Q: What does harmonic transition-state theory on rev-vdW-DF2 give for SiF2(CH3)2* dissociation into SiF2CH3* and CH3* on W(110) (remark: this method missed its lab check on barriers; the saddle is mainly another motion than the bond's breaking)?
A: The log10 of the forward rate coefficient in s⁻¹ at 200 °C is 5.1, the log10 of the forward rate coefficient in s⁻¹ at 300 °C is 6.1, the log10 of the forward rate coefficient in s⁻¹ at 400 °C is 6.9, the log10 of the reverse rate constant in s⁻¹ at 300 °C, per site at unit coverages is -2.8 and the log10 of the reactive uptake coefficient per gas-surface collision at T = 300 °C is -6.5.

Q: What does BEEF-vdW on rescaled rev-vdW-DF2 geometries give for one hafnium atom incorporated in MnP-type RhSi at the silicon lattice site 4.2 Å below the (011) surface terminated by silicon (axes b < a < c) (remark: the same calculation in rev-vdW-DF2 missed its lab check on pure metals; a whole plane shifted sideways, so it may depend on the slab's size)?
A: The Hf-for-Si substitution energy vs. solid hafnium and silicon is 1.22 eV.

Q: What does r²SCAN+rVV10 give for an O atom (bonded to H and C, and to Ru of the surface) of intact adsorbed iPrOH on bare Ru(0001) (coverage 0.99 per nm²)?
A: The bond length d(O-H) is 0.97 Å, the bond length d(O-C) is 1.46 Å, the r(O_ads–Ru_surf) is 2.24 Å and the z − z(top heavy atom of the adsorbate-free surface) is 2.3 Å.

Q: What does HSE06 ΔSCF on r²SCAN geometries give for an In atom (with a share of the trapped electrons; neighbours O at 2.09, 2.23, 2.38 and 2.40 Å; nearest metal Zn at 2.65 Å; 1.89 Å from the defect) at an O vacancy (charge 0; the missing O was bonded to 1 In, 1 Ga and 2 Zn; nearest metals In at 1.9 Å, Zn at 2.0 Å, Zn at 2.2 Å, Ga at 2.3 Å and Zn at 3.6 Å) in InGaZnO4 in a low-density amorphous state at 5.53 g/cm³ (remark: not checked against measurements; a learned potential made the glass)?
A: The core-electron binding energy shift ΔCEBE of In 3d from the In mean in the defect-free film is -0.69 eV.

Task: estimate the PBE0-D3(BJ)//ωB97X-D3(BJ) result for the gas-phase dissociative electron attachment e⁻ + Ti(OH)4 → Ti(OH)3 + OH⁻ (remark: not checked against measurements).
Answer: thermochemical reaction threshold ΔE(0 K) 2.81 eV

Q: What does RPBE//rev-vdW-DF2 give for the reaction CHCHCHC* + O* → CCHCHC* + OH* on the Ir(111) surface?
A: The barrier height from the separately adsorbed reactants is 1.48 eV.

Task: estimate the r²SCAN+rVV10 result for a free-standing (100) slab of antipolar orthorhombic (Pbca) Hf0.5Zr0.5O2 with 7 cation layers (indexed on a 10.0 × 5.2 × 5.1 Å cell, Hf and Zr in alternate planes, bare) (remark: not checked against measurements).
Answer: average bond length d_avg in cation layer 7 counted from the side where the vacuum level is higher 2.080 Å

Task: estimate the ωB97M-V//ωB97X-D3(BJ) result for gaseous TaCl4(NEtMe) (name: tetrachloro(ethylmethylamido)tantalum).
Answer: energy change of the anion on relaxation from the neutral geometry -0.30 eV

Task: estimate the transition-state theory on HSE06-D3(BJ)//r²SCAN+rVV10 result for the reaction Si2H6(g) → Si2H5* + H* (dissociative adsorption; Si2H5 goes to the Ge atom and H to the Si atom) at the two atoms of one dimer (bare Si and bare Ge) on Si(001)-(2×1):H surface, apart from the reacting sites (2.36 nm² cell) (remark: r2SCAN+rVV10 missed its lab check on barriers).
Answer: base-10 logarithm of the rate constant (s⁻¹) at 800 °C, with the adsorbed state as the initial state 11.1 and base-10 logarithm of the rate constant (s⁻¹) at 1000 °C, with the adsorbed state as the initial state 11.3

Q: What does optB88-vdW//rev-vdW-DF2 give for Hf(N(CH3)2)3N adsorbed on Hf/N-terminated HfN(100) (remark: the same calculation in rev-vdW-DF2 missed its lab check; the program warned about an electronic state)?
A: The ΔEf [Hf(s), CH4(g), NH3(g), H2(g) reference] is -0.38 eV.

Q: What does RPBE give for Mo_Si substitutional defect at the coincidence-site interface of tetragonal-phase MoSi2(110) and Ti-terminated TiN(111) (one antisite atom per 0.71 nm², matched at 4:9 surface cells, rotated by 0.1°, TiN strained by 0.9% and 0.6%) (remark: the same calculation in r2SCAN missed its lab check; an idealized interface, with no sites tried inside the TiN; the conductor would break within itself first)?
A: The Rice–Wang cohesion change ΔW_sep per antisite atom on the MoSi2 fracture surface (negative means embrittling, positive means strengthening) is -0.75 eV.

Q: What does LDA give for the hexagonal 4H polymorph of BaZrO3 (stress-free) (remark: not checked against measurements; the 4H hexagonal cell's phonons weren't tested)?
A: The relative phase energy E − E(perovskite) is 691.8 meV per formula unit.